Calculated properties

DFT (PBEsol) run on Ru self-diffusion in bulk hcp Ru (remark: the same calculation in r2SCAN missed its lab check) finished: migration barrier of the Ru vacancy = 2.45 eV, migration barrier of the Ru self-interstitial = 0.00 eV